## gaseous Ta(NMe2)⁺, quartet, cation of: (dimethylamido)tantalum
PBE0-D3(BJ)//ωB97X-D3(BJ) results
remark: the doublet is spin-contaminated, so the true gap may differ much; a ground state's spin is unsure
doublet-state electronic energy with respect to the quartet state: 0.30 eV